Computed values

LAK + Landauer transport run on aluminum substituted for nickel at the (110) twin boundary in MnP-structured NiSi, boundary loaded with 1.47 solute atoms per nm² (remark: the same calculation in r2SCAN missed its lab check on pure metals' clean boundaries; may not be converged) finished: excess specific resistance relative to the clean boundary = 0.040 fΩ m², RA = 1.23 fΩ m², 1 − T̄ (T̄ = mean electron transmission probability) = 42.4 %, area-normalized Landauer conductance = 0.3453 ×10¹⁵ S/m²
rev-vdW-DF2 run on N₂H₄ on Mo(110) with 1.7 preadsorbed (CH₃)₃CN per nm², in-plane cell area 1.75 nm² (remark: this method missed its lab check on clean surfaces) finished: Ead (negative = bound) = -1.64 eV
DFT (r2SCAN) run on B3 aluminum monophosphide, Si_P, defect charge of -1 finished: separation between the silicon atom and each of its 4 nearest aluminum atoms = 2.38 Å, Si–Al stretching force constant for the 4 nearest Al neighbors = 8.1 eV/Å²
CCSD(T)//ωB97X-D3(BJ) run on gas-phase dissociative electron attachment e⁻ + Si(nPr)Cl → Si(nPr) + Cl⁻ (remark: not checked against measurements) finished: thermodynamic energy threshold E_thr at 0 K = 0.97 eV